| compound | space group | theory | ε1 at 633 nm | absorptive part ε2 of the complex permittivity for 633 nm light |
|---|---|---|---|---|
| AuSeTe2 | No. 12 | r2SCAN+rVV10 | -27 | 19 |